Simulation summary

Nb2TaTiW4 (R-3m) by r²SCAN => DOS within ~0.2 eV of EF 0.852 states/eV per atom, modulus of rigidity (Hill average) 73.41 GPa, polycrystalline Young's modulus (Hill) 199.3 GPa, elastic constant C11 326.5 GPa, elastic constant C12 192.6 GPa, elastic constant C13 186.8 GPa
Sc2Sn (P4/nmm) by HSE03 => DOS within ~0.2 eV of EF 0.381 states/eV per atom
CuPt4Zn3 (I4/mmm), +3% biaxial strain parallel to (110), zero out-of-plane strain by SOGGA => DOS within ~0.2 eV of EF 0.299 states/eV per atom
AgRh7 (Fm-3m), ε_biax = -2.4% in the (001) plane by r2SCAN+rVV10 => DOS within ~0.2 eV of EF 1.391 states/eV per atom, strain-induced change in total energy 19.59 meV/atom, avg. in-plane stress (+ = tension) -9.652 GPa
ClSV (C2/m), [010] axis strained uniaxially by -2.4% by r2SCAN-L (remark: doubtful: the average over energy may be far from the value at the Fermi level itself, and can even change the other way) => DOS within ~0.2 eV of EF 0.698 states/eV per atom
PdY (Cmcm) by HSE => DOS within ~0.2 eV of EF 0.557 states/eV per atom, average Fermi velocity 5.857 10⁵ m/s
Pd2ZnZr (P63/mmc) by vdW-DF-cx => DOS within ~0.2 eV of EF 0.539 states/eV per atom
columbium (Fd-3m) by HSE => DOS within ~0.2 eV of EF 0.617 states/eV per atom
GaTl2Zr (I4/mmm) by r²SCAN => DOS within ~0.2 eV of EF 0.301 states/eV per atom, average Fermi velocity 7.705 10⁵ m/s
Zr3Ge (Pm-3n) by WC => DOS within ~0.2 eV of EF 1.321 states/eV per atom
CNTi4 (I-4m2) by r²SCAN => DOS within ~0.2 eV of EF 0.482 states/eV per atom
CuLa (P63/mmc) by HSEsol => DOS within ~0.2 eV of EF 0.939 states/eV per atom
rock-salt HgS (Fm-3m) by AM05 => DOS within ~0.2 eV of EF 0.430 states/eV per atom, average Fermi velocity 5.258 10⁵ m/s, total energy with respect to the R3m structure 66.24 meV/atom
AgNi2Sn (Ama2), under 2 GPa pressure by GGA-PBEsol => DOS within ~0.2 eV of EF 0.627 states/eV per atom
In2RhV5 (P-4m2) by r²SCAN => DOS within ~0.2 eV of EF 0.625 states/eV per atom
GeHf3Si2Zr3 (P-62m), keeping the Hf3Ti3GeSi2 lattice by r²SCAN => DOS within ~0.2 eV of EF 0.650 states/eV per atom, modulus of rigidity (Hill average) 90.42 GPa, polycrystalline Young's modulus (Hill) 237.3 GPa, elastic constant C11 326.6 GPa, elastic constant C12 158.4 GPa, elastic constant C13 165.7 GPa
CNVW (P3m1), keeping the NbWCN lattice by GGA-PBEsol => DOS within ~0.2 eV of EF 0.639 states/eV per atom
InMg2O4 (I4/mmm) by r2SCAN+D3(BJ) => DOS within ~0.2 eV of EF 0.846 states/eV per atom
MgOSc2Sn (P4/mmm) by GGA-PBEsol => DOS within ~0.2 eV of EF 0.631 states/eV per atom
NbGeO4 (Cmmm), +1% biaxial strain in the (001) plane by GGA-PBEsol => DOS within ~0.2 eV of EF 0.265 states/eV per atom, strain-induced change in total energy 2.652 meV/atom, avg. in-plane stress (+ = tension) 4.288 GPa
Ti2NbVSi4 (Pmmm) by TPSS => DOS within ~0.2 eV of EF 0.554 states/eV per atom
CuI6Rh (C2/m) by DFT-LDA => DOS within ~0.2 eV of EF 0.794 states/eV per atom
Mn2NiIn3 (P4/mmm), +3% biaxial strain in the (110) plane, other dimensions held by GGA-PBEsol => DOS within ~0.2 eV of EF 0.658 states/eV per atom, DOS spin polarization near EF -31.58 %, maximum atom-resolved spin moment 3.307 μB, strain-induced change in total energy 17.36 meV/atom, avg. in-plane stress (+ = tension) 5.765 GPa
AsBiY2 (P4/mmm) by MS2 => DOS within ~0.2 eV of EF 0.105 states/eV per atom